{"formula": "CuCp adsorbed on Al/Cu-terminated θ-CuAl2(101)", "xc": "rev-vdW-DF2", "nearest surface Al distance from adsorbate Cu [Å]": 2.40, "minimum Cu-Cu bond length between adsorbate and surface [Å]": 2.56, "nearest surface Al distance from adsorbate C [Å]": 2.15, "Cu–C bond length in the adsorbate [Å]": 2.33, "longest intra-adsorbate C-C bond length [Å]": 1.46}